Computed values

Task: estimate the DFT-r2SCAN result for Sr₃YFe₂O₉ (P-3m1, trigonal).
Answer: mean atomic spin moment of iron including its induced spin density 3.48 μ_B

Task: estimate the DFT-r2SCAN result for Sc2CuZn (P4/mmm).
Answer: ρ × λ (worst axis) 11.6 ×10⁻¹⁶ Ω m²

Task: estimate the DFT-r2SCAN result for Mg₃Pd₃Au₂ (Pmmm, orthorhombic).
Answer: G 50.8 GPa, elastic modulus 133 GPa, negative ratio of transverse to axial strain 0.31, mass per unit volume 10.1 g/cm³, bulk modulus B 119 GPa and universal elastic anisotropy (A_U) 0.67

Q: What does r2SCAN+rVV10 give for MgSn4Se5 (R-3m)?
A: The bulk modulus K is 58 GPa.

Task: estimate the r2SCAN+rVV10 result for Ge2Sb2Se5 (P-3m1).
Answer: mean Bader atomic volume of germanium 18.0 Å³, mean Bader atomic volume of antimony 22.3 Å³ and mean Bader atomic volume of selenium 28.6 Å³

Q: What does DFT-r2SCAN give for Dy5Tl3 (I4/mcm)?
A: The imaginary dielectric function ε_2 (interband only) at 3 eV is 9.3 and the imaginary dielectric function ε_2 (interband only) at 5 eV is 8.6.

Q: What does r2SCAN+U give for HgCo(CO3)2 (R-3)?
A: The calculated E_g (direct) is 2.27 eV and the calculated electronic band gap E_g with SOC included is 2.12 eV.

Q: What does DFT-r2SCAN give for Al₆Am₄O₁₂Te (I-43m, cubic)?
A: The number of electrons in occupied 3p states per Al atom is 0.7, the Al 3p-band center vs. VBM (occupied states) is -7.12 eV, the number of electrons in occupied 6d states per Am atom is 1.0, the Am 6d-band center vs. VBM (occupied states) is -5.50 eV, the number of electrons in occupied 5f states per Am atom is 6.9 and the Am 5f-band center vs. VBM (occupied states) is -0.29 eV.